Simulation summary

formula  symmetry  case  method  volume per atom [A^3/atom]
RuCo₂Si₂  I4/mmm  -1% biaxial strain in the (001) plane  HSE  11.8